{"formula": "SrPb2F6(001)", "sg": "Immm", "case": "12.4 Å film", "xc": "GGA-PBEsol", "surface energy σ [J m-2]": 0.30}
{"formula": "Ti3AlCN MAX phase", "sg": "P-3m1", "case": "neutral N vacancy (VN), 48-atom cell, from the pure elements", "xc": "GGA-PBEsol", "E_form [eV]": 3.97}
{"formula": "Re2SeTe3", "sg": "P-1", "case": "sheet, 1 layer", "xc": "r2SCAN+rVV10", "electron affinity χ [eV]": 3.86}
{"formula": "La2Cu4GeSbP2", "sg": "I212121", "xc": "vdW-DF3-opt2", "density of states within about 0.4 eV of the Fermi energy [states/eV per atom]": 0.229}
{"formula": "Ag6Zn6Sn", "sg": "C2/m", "case": "neutral Ag vacancy (VAg) (site 1 of 3), 26-atom cell, from the pure elements", "xc": "GGA-PBEsol", "E_form [eV]": 0.77}
{"formula": "Zr2Sn", "sg": "P63/mmc", "xc": "PET-OMat-S (machine-learned potential)", "elastic stiffness c44 [GPa]": 42.90, "Poisson's ratio νH in the Hill approximation": 0.289, "aggregate compressional wave velocity VP [km/s]": 4.733, "polycrystalline shear wave velocity [km/s]": 2.580, "Debye temperature (elastic) [K]": 304.2}
{"formula": "CaTl3(111)", "sg": "Pm-3m", "case": "5.5 Å film", "experiment": "bulk CaTl3 (Pm-3m): band gap = 0 eV (a metal, no gap)", "xc": "GGA-PBEsol", "calculated band gap [eV]": 0.00}
{"formula": "La2NiCuO6", "case": "(11-20)-oriented film, about 11 Å thick", "xc": "HSE", "calculated band gap [eV]": 0.00}
{"formula": "Rh5Ge3", "sg": "Pbam", "case": "(100) surface, 8.1 Å film", "xc": "HSE", "E_vac − EF [eV]": 4.55}
{"formula": "LiGaPb2O6", "sg": "P-31m", "xc": "r²SCAN", "cell volume per atom [Å^3/atom]": 11.8}
{"formula": "V2MoB4(100)", "sg": "Immm", "case": "7.5 Å film", "xc": "r2SCAN+SOC", "E_vac − EF [eV]": 4.68}
{"formula": "Ti4In3(0001)", "sg": "P63/m", "case": "11.8 Å film", "xc": "HSE", "E_vac − EF [eV]": 4.27}
{"formula": "ordered Mg0.75Zn0.25O(100)", "sg": "P4/nmm", "case": "4.5 Å film", "xc": "vdW-DF3-opt2", "VBM depth below vacuum [eV]": 4.35}
{"formula": "KTlCdSnTe4(010)", "sg": "I222", "case": "12.6 Å film", "xc": "optB88-vdW", "calculated minimum direct energy gap [eV]": 1.328}
{"formula": "La5Ag2In", "sg": "I4/mcm", "case": "neutral In vacancy (VIn), 32-atom cell", "xc": "r²SCAN", "density of states within about 0.4 eV of the Fermi energy [states/eV per atom]": 1.224}
{"formula": "HfZrTaS6", "sg": "P312", "case": "neutral S vacancy (VS), 27-atom cell", "xc": "HSE03", "density of states within about 0.4 eV of the Fermi energy [states/eV per atom]": 0.352}
{"formula": "RbKNaCuF6", "sg": "F-43m", "xc": "DD-RSH-CAM", "calculated band gap [eV]": 8.81}
{"formula": "Sc8GeAs5", "sg": "I-4", "case": "neutral As vacancy (VAs) (site 2 of 2), 28-atom cell", "xc": "LDA", "density of states within about 0.4 eV of the Fermi energy [states/eV per atom]": 0.980}
{"formula": "zinc polonide(110)", "sg": "F-43m", "case": "6.7 Å film", "xc": "HSE", "calculated band gap [eV]": 1.70}
{"formula": "ordered Cd0.5Hg0.5Ge0.5Si0.5P2", "sg": "I-4", "xc": "LDA", "polycrystalline shear wave velocity [km/s]": 2.830, "Debye temperature (elastic) [K]": 340.5}
{"formula": "La2Ir2O7", "sg": "Fd-3m", "xc": "r²SCAN", "density of states within about 0.4 eV of the Fermi energy [states/eV per atom]": 0.400}
{"formula": "Ga3NPAs", "sg": "P3m1", "xc": "optPBE-vdW", "calculated energy separation between the highest filled and lowest empty states [eV]": 0.000}
{"formula": "La3CeCu2O8", "sg": "Amm2", "xc": "GGA-PBEsol", "net magnetic moment μ [Bohr magnetons per atom]": 0.01}
{"formula": "B1 scandium monoselenide", "case": "Rh substituting for Sc (RhSc), 1 in 16", "xc": "LDA", "density of states within about 0.4 eV of the Fermi energy [states/eV per atom]": 0.608}